transition-state theory on r2SCAN-D4//PBE0-D3(BJ) run on the gas-phase reaction InH3 + HF → InH2F + H2 (remark: not checked against measurements; the barrier from the reactants' complex may be much higher) finished: log10 of the reaction frequency per molecule (s⁻¹) in 100 Pa of co-reactant at 200 °C = 4.9, log10 of the reaction frequency per molecule (s⁻¹) in 100 Pa of co-reactant at 300 °C = 4.7, log10 of the reaction frequency per molecule (s⁻¹) in 100 Pa of co-reactant at 400 °C = 4.6
transition-state theory on ωB97M(2)//PBE0-D3(BJ) run on the gas-phase reaction PdCp(allyl) + H2O → PdCp(OH) + propene (remark: not checked against measurements; the saddle lies below the separated products; a ground state's spin is unsure; the products need a change of spin; the barrier from the reactants' complex may be much higher) finished: log10 of the reaction frequency per molecule (s⁻¹) in 100 Pa of co-reactant at 200 °C = -10.1, log10 of the reaction frequency per molecule (s⁻¹) in 100 Pa of co-reactant at 300 °C = -7.9, log10 of the reaction frequency per molecule (s⁻¹) in 100 Pa of co-reactant at 400 °C = -6.3
transition-state theory on CCSD(T)//PBE0-D3(BJ) run on gas-phase reaction SnMe(NMe2)3 + H2O → SnMe(NMe2)2(OH) + HNMe2 (remark: not checked against measurements; the barrier from the reactants' complex may be much higher) finished: log10 of the reaction frequency per molecule (s⁻¹) in 100 Pa of co-reactant at 200 °C = 1.3, log10 of the reaction frequency per molecule (s⁻¹) in 100 Pa of co-reactant at 300 °C = 1.5, log10 of the reaction frequency per molecule (s⁻¹) in 100 Pa of co-reactant at 400 °C = 1.6
transition-state theory on ωB97M(2)//PBE0-D3(BJ) run on gas-phase reaction Mo(NMe2)4 + H2O → Mo(NMe2)3(OH) + HNMe2 (remark: not checked against measurements; the barrier from the reactants' complex may be much higher) finished: log10 of the reaction frequency per molecule (s⁻¹) in 100 Pa of co-reactant at 200 °C = 1.4, log10 of the reaction frequency per molecule (s⁻¹) in 100 Pa of co-reactant at 300 °C = 1.6, log10 of the reaction frequency per molecule (s⁻¹) in 100 Pa of co-reactant at 400 °C = 1.8